DFT results

compound, space group, theory, result
La4Mg3Pd, P4/mmm, DFT-r2SCAN, "electrons per atom (filled shells, La 5d) 2.6; band centre from the Fermi level (filled shells, La 5d) -1.29 eV; electrons per atom (filled shells, La 4f) 0.1; band centre from the Fermi level (filled shells, La 4f) -1.00 eV; electrons per atom (filled shells, Pd 4d) 9.2; band centre from the Fermi level (filled shells, Pd 4d) -3.11 eV"
stillwellite-(Ce) (CeSiBO5), -, r2SCAN+U, "electrons per atom (filled shells, B 2p) 1.0; band centre from the valence band top (filled shells, B 2p) -8.18 eV; electrons per atom (filled shells, O 2p) 5.0; band centre from the valence band top (filled shells, O 2p) -5.10 eV"
Ga3PdSc6, P21/m, DFT-r2SCAN, "electrons per atom (filled shells, Ga 4p) 2.6; band centre from the Fermi level (filled shells, Ga 4p) -2.22 eV"
ScAu, Pnma, DFT-r2SCAN, "electrons per atom (filled shells, Sc 3d) 1.9; band centre from the Fermi level (filled shells, Sc 3d) -2.17 eV; electrons per atom (filled shells, Au 5d) 9.6; band centre from the Fermi level (filled shells, Au 5d) -5.27 eV"
RhSc7Cl12, R-3, DFT-r2SCAN, "electrons per atom (filled shells, Sc 3d) 1.6; band centre from the Fermi level (filled shells, Sc 3d) -3.07 eV; electrons per atom (filled shells, Rh 4d) 8.2; band centre from the Fermi level (filled shells, Rh 4d) -3.40 eV; electrons per atom (filled shells, Cl 3p) 5.5; band centre from the Fermi level (filled shells, Cl 3p) -5.93 eV"
Sc6Ag5, Immm, DFT-r2SCAN, "electrons per atom (filled shells, Sc 3d) 1.8; band centre from the Fermi level (filled shells, Sc 3d) -1.58 eV; electrons per atom (filled shells, Ag 4d) 9.7; band centre from the Fermi level (filled shells, Ag 4d) -5.47 eV"
PuFeBaO6, P-31c, r2SCAN+U, "electrons per atom (filled shells, Ba 5p) 5.9; band centre from the valence band top (filled shells, Ba 5p) -10.50 eV; electrons per atom (filled shells, Fe 3d) 5.6; band centre from the valence band top (filled shells, Fe 3d) -5.61 eV; electrons per atom (filled shells, Pu 6d) 1.6; band centre from the valence band top (filled shells, Pu 6d) -3.72 eV"
CsV3O12Te2, P63, DFT-r2SCAN, "electrons per atom (filled shells, Te 5p) 1.8; band centre from the valence band top (filled shells, Te 5p) -4.07 eV; electrons per atom (filled shells, O 2p) 4.8; band centre from the valence band top (filled shells, O 2p) -2.41 eV"
Li2SrNpBr8, P-1, r2SCAN+U, "electrons per atom (filled shells, Np 6d) 2.2; electrons per atom (filled shells, Np 5f) 3.8; band centre from the valence band top (filled shells, Np 5f) -1.01 eV; electrons per atom (filled shells, Br 4p) 5.5; band centre from the valence band top (filled shells, Br 4p) -1.16 eV"
In3PtTi12, P4/mmm, DFT-r2SCAN, "electrons per atom (filled shells, Ti 3d) 2.9; band centre from the Fermi level (filled shells, Ti 3d) -1.48 eV; electrons per atom (filled shells, Pt 5d) 8.8; band centre from the Fermi level (filled shells, Pt 5d) -4.08 eV; electrons per atom (filled shells, In 5s) 1.2; band centre from the Fermi level (filled shells, In 5s) -6.37 eV"
Sc2Fe3Sn, P63/mmc, DFT-r2SCAN, "electrons per atom (filled shells, Sn 5p) 3.5; band centre from the Fermi level (filled shells, Sn 5p) -3.22 eV"
PdRu2Lu3, P4/mmm, DFT-r2SCAN, "electrons per atom (filled shells, Lu 5d) 2.1; band centre from the Fermi level (filled shells, Lu 5d) -2.13 eV; electrons per atom (filled shells, Lu 4f) 14; band centre from the Fermi level (filled shells, Lu 4f) -4.00 eV; electrons per atom (filled shells, Ru 4d) 7.5; band centre from the Fermi level (filled shells, Ru 4d) -1.59 eV"